Calculated properties

Compound	Space group	Method	Remark	Computed energy gap [eV]
monoclinic CsGeI2Br	No. 8	HSE06	-	1.12
tetragonal MnNi14Sb	No. 123	r2SCAN	-	0.00
rhombohedral Ni3Zn2Al2	No. 166	r2SCAN	-	0.00
tetragonal CrMn2CoN	No. 123	r2SCAN	-	0.00
tetragonal CsAg7S4	No. 85	HSE06	-	1.35
orthorhombic K2As2P	No. 69	r2SCAN+rVV10	-	0.66
monoclinic Ca6Co3ScO12	No. 5	HSE06	-	2.75
ErCu2Si2	I4/mmm	r2SCAN	4f levels left out	0.00
hexagonal SrPd2Au3	No. 191	r2SCAN	-	0.00
hexagonal NbSeS	No. 186	r2SCAN+rVV10	-	0.21
monoclinic Cu2CdSnSeS3	No. 8	HSE06	-	0.98
Zn3MnFe8O16	P-4m2	HSE06	-	2.36
rhombohedral Cs4Ac3BiS8	No. 166	HSE06	-	3.35
KBPO4F	Cc	HSE06	-	8.23
tetragonal Hf3Ni4Sb4	No. 121	r2SCAN	-	0.79
monoclinic K3HoBi2Se6	No. 12	HSE06	4f levels left out	2.48
Cu(O2)F	C2221	r2SCAN+rVV10	-	0.00
C14H15N5O4	P-1	HSE06	-	1.95
orthorhombic BaLa2MgO5	No. 71	HSE06	-	4.02
monoclinic Ca2AgTaO6	No. 11	HSE06	-	1.67
tetragonal Ba5PbI4	No. 87	r2SCAN+rVV10	-	0.00
trigonal SrGa2Si2	No. 164	HSE06	-	0.00
Li2CuHgF6	P21/c	HSE06	-	4.09
orthorhombic SrTcO3	-	HSE06	-	2.68
triclinic C10H18O3	No. 2	HSE06	-	6.76
Na3LiCe2S6	C2/m	HSE06	-	2.45
tetragonal URhPO	No. 129	HSE06	-	0.00
orthorhombic C12H12N2O7	No. 18	HSE06	-	3.92
CsRbSeS	P3m1	r2SCAN+rVV10	-	1.39
C11H18INO6	P21	r2SCAN+rVV10	-	4.31
K2LiTmCl6	P21/c	HSE06	4f levels left out	6.99
C6H4ClN3	Fdd2	r2SCAN+rVV10	-	3.32